DFT results

1. Au₂Ag₂Ga (space group P4/mbm, #127), -3% uniaxial strain along [110]: r²SCAN+rVV10 calculated energy band gap 0.00 eV